First-principles data

O on Fe(110) under +4% strain
functional: BEEF-vdW (Quantum ESPRESSO)
O adsorption energy at 1/4 ML: -3.31 eV
O adsorption energy from 1/4 to 1/2 ML: -2.50 eV
O adsorption energy from 1/2 to 1 ML: -1.59 eV
change in work function at 1/4 ML: 0.54 eV
upright O vibration at 1/4 ML: 438 cm⁻¹

vanadium (110) surface with adsorbed O atoms
functional: r2SCAN (VASP)
O adsorption energy at 1/4 ML: -5.54 eV
O adsorption energy from 1/4 to 1/2 ML: -4.82 eV
O adsorption energy from 1/2 to 1 ML: -3.77 eV
upright O vibration at 1/4 ML: 522 cm⁻¹

oxygen on a monolayer of Al on Au(111)
functional: PET-MAD (a learned potential)
O adsorption energy at 1/4 ML: -5.49 eV
O adsorption energy from 1/4 to 1/2 ML: -6.22 eV
O adsorption energy from 1/2 to 1 ML: -6.84 eV
upright O vibration at 1/4 ML: 390 cm⁻¹

O/Y(1 ML)/Pb/Y(0001) system
functional: PET-MAD (a learned potential)
O adsorption energy at 1/4 ML: -7.79 eV
O adsorption energy from 1/4 to 1/2 ML: -7.58 eV
O adsorption energy from 1/2 to 1 ML: -7.51 eV
upright O vibration at 1/4 ML: 325 cm⁻¹

oxygen on a +3% strained cobalt (0001) surface with a layer of copper just beneath the top atomic layer
functional: BEEF-vdW (Quantum ESPRESSO)
O adsorption energy at 1/4 ML: -2.81 eV
O adsorption energy from 1/4 to 1/2 ML: -2.20 eV
change in work function at 1/4 ML: 0.33 eV

oxygen on a monolayer of Ni on Rh on Cu(111) at +1.4% strain
functional: PET-MAD (a learned potential)
O adsorption energy at 1/4 ML: -4.05 eV
O adsorption energy from 1/4 to 1/2 ML: -3.16 eV
O adsorption energy from 1/2 to 1 ML: -1.55 eV
upright O vibration at 1/4 ML: 492 cm⁻¹

O on Pt(111) under +3% strain
functional: BEEF-vdW (Quantum ESPRESSO)
O adsorption energy at 1/4 ML: -1.33 eV
O adsorption energy from 1/4 to 1/2 ML: -0.884 eV
O adsorption energy from 1/2 to 1 ML: -0.0194 eV
change in work function at 1/4 ML: 0.22 eV

O/Pt(1 ML)/Os/Ir(111) (ε = +5.5%)
functional: PET-MAD (a learned potential)
O adsorption energy at 1/4 ML: -1.93 eV
O adsorption energy from 1/4 to 1/2 ML: -1.42 eV
O adsorption energy from 1/2 to 1 ML: -0.415 eV
upright O vibration at 1/4 ML: 368 cm⁻¹

chemisorbed oxygen on two monolayers of Ir on Ru(0001) at -4.2% strain
functional: the mean of r2SCAN and BEEF-vdW
O adsorption energy at 1/4 ML: -1.40 eV
O adsorption energy from 1/4 to 1/2 ML: -0.857 eV
change in work function at 1/4 ML: 0.31 eV
upright O vibration at 1/4 ML: 549 cm⁻¹
energy of swapping the top two layers under oxygen: 0.00 eV/atom

oxygen on Re(0001)
functional: the mean of r2SCAN and BEEF-vdW
O adsorption energy at 1/4 ML: -3.56 eV
O adsorption energy from 1/4 to 1/2 ML: -3.42 eV
O adsorption energy from 1/2 to 1 ML: -2.99 eV
upright O vibration at 1/4 ML: 538 cm⁻¹
energy of swapping the top two layers under oxygen: 0.00 eV/atom

oxygen on a monolayer of Mo on Tc on Mo(110) at -4.5% strain
functional: PET-MAD (a learned potential)
O adsorption energy at 1/4 ML: -5.08 eV
O adsorption energy from 1/4 to 1/2 ML: -4.67 eV
O adsorption energy from 1/2 to 1 ML: -4.12 eV
upright O vibration at 1/4 ML: 522 cm⁻¹

beryllium (0001) surface with adsorbed O atoms
functional: r2SCAN (VASP, free layers: 2, k points: 12, layers: 4)
O adsorption energy at 1/4 ML: -4.01 eV
O adsorption energy from 1/4 to 1/2 ML: -3.94 eV
O adsorption energy from 1/2 to 1 ML: -1.89 eV
upright O vibration at 1/4 ML: 497 cm⁻¹

chemisorbed oxygen on two monolayers of Pt on Zn(0001) at +4% strain
functional: the mean of r2SCAN and BEEF-vdW
O adsorption energy at 1/4 ML: -0.89 eV
O adsorption energy from 1/4 to 1/2 ML: 0.0211 eV
O adsorption energy from 1/2 to 1 ML: 1.14 eV
change in work function at 1/4 ML: 0.02 eV
upright O vibration at 1/4 ML: 486 cm⁻¹
energy of swapping the top two layers under oxygen: 0.00 eV/atom

O/Ru(1 ML)/Ir/Re(0001) (ε = -1%)
functional: PET-MAD (a learned potential)
O adsorption energy at 1/4 ML: -3.85 eV
O adsorption energy from 1/4 to 1/2 ML: -3.56 eV
O adsorption energy from 1/2 to 1 ML: -2.57 eV
upright O vibration at 1/4 ML: 519 cm⁻¹

oxygen on Ru(0001)
functional: HSE06 (VASP)
O adsorption energy at 1/4 ML: -2.85 eV
O adsorption energy from 1/4 to 1/2 ML: -2.13 eV
O adsorption energy from 1/2 to 1 ML: -1.74 eV
change in work function at 1/4 ML: 0.44 eV

oxygen on a monolayer of Re on Ir on Re(0001)
functional: PET-MAD (a learned potential)
O adsorption energy at 1/4 ML: -4.46 eV
O adsorption energy from 1/4 to 1/2 ML: -4.40 eV
O adsorption energy from 1/2 to 1 ML: -3.90 eV
upright O vibration at 1/4 ML: 525 cm⁻¹